DFT results

Task: estimate the DFT (PBEsol) result for Tl3Br2I in P-6m2 (+1% uniaxial strain along [0001]).
Answer: lattice constant a 4.507 Å, lattice parameter c 12.49 Å, volumetric mass density 6.802 g/cc, average nearest-neighbor distance ⟨d_NN⟩ 3.305 Å, minimum first-shell coordination distance d_min of Tl 3.277 Å and longest Tl–neighbour distance in the first coordination sphere 3.427 Å

Q: What does DFT (PBEsol) give for TlZnGd in P6_3/mmc?
A: The lattice constant a is 4.678 Å, the lattice parameter c is 7.142 Å, the volumetric mass density is 10.48 g/cc, the average nearest-neighbor distance ⟨d_NN⟩ is 2.880 Å, the minimum first-shell coordination distance d_min of Tl is 2.701 Å and the longest Tl–neighbour distance in the first coordination sphere is 2.701 Å.

Task: estimate the DFT (PBEsol) result for Ga2InAl5Sb2As6 in Pm (uniaxially strained by +1% along [010]).
Answer: lattice constant a 5.800 Å, b-axis length 4.181 Å, lattice parameter c 16.55 Å, volumetric mass density 4.477 g/cc, average nearest-neighbor distance ⟨d_NN⟩ 2.494 Å and minimum first-shell coordination distance d_min of In 2.606 Å

Q: What does DFT (PBEsol) give for Ru2B3 in P6_3/mmc (+0.5% biaxial strain parallel to (0001))?
A: The lattice constant a is 2.906 Å, the lattice parameter c is 12.72 Å, the volumetric mass density is 8.373 g/cc, the average nearest-neighbor distance ⟨d_NN⟩ is 2.048 Å, the minimum first-shell coordination distance d_min of B is 1.853 Å and the longest B–neighbour distance in the first coordination sphere is 2.184 Å.
Experimentally, unstrained Ru2B3 (hexagonal, P63/mmc) has a = 2.905, c = 12.812 Å and a density of 8.32 g/cm³ (theoretical density from lattice).